Computed values

Compound  Space group  Case  Functional  Remark  Result
W₂NbRu₂Cu  P4mm  lattice parameters set to Ta₂NbRu₂Cu values  DFT (PBEsol)  -  density of states within about 0.2 eV of the Fermi level 1.118 states/eV per atom; Drude plasma energy (mean over directions) 3.963 eV; Drude plasma energy (in the basal plane) 4.591 eV; resistivity times mean free path, ρλ (mean over directions) 10.55 10⁻¹⁶ Ω m²; resistivity times mean free path, ρλ (in the basal plane) 8.061 10⁻¹⁶ Ω m²
Sc2PdAg  P4/mmm  -  r²SCAN+SOC  -  density of states within about 0.2 eV of the Fermi level 0.743 states/eV per atom; mean Fermi velocity 5.027 10⁵ m/s
A15 V3Au  Pm-3n  +2.4% biaxial strain in the (001) plane  r²SCAN+SOC  doubtful: the average over energy may be far from the value at the Fermi level itself, and can even change the other way  density of states within about 0.2 eV of the Fermi level 1.653 states/eV per atom
tetragonal LaC₂  -  -  LDA+U  -  density of states within about 0.2 eV of the Fermi level 0.330 states/eV per atom; mean Fermi velocity 7.396 10⁵ m/s
Sn2GeSi  P3m1  -0.75% biaxial strain in the (11-20) plane  HSE06 hybrid DFT  -  density of states within about 0.2 eV of the Fermi level 0.140 states/eV per atom
In₂Se  P-3m1  -  DFT (PBEsol)  -  density of states within about 0.2 eV of the Fermi level 0.311 states/eV per atom; mean Fermi velocity 9.124 10⁵ m/s
ScTaP2  R-3m  -  r2SCAN meta-GGA  -  density of states within about 0.2 eV of the Fermi level 0.348 states/eV per atom; mean Fermi velocity 5.493 10⁵ m/s
NbInO₂  R-3m  lattice parameters set to VInO₂ values  DFT (PBEsol)  -  density of states within about 0.2 eV of the Fermi level 0.449 states/eV per atom; mean Fermi velocity 4.091 10⁵ m/s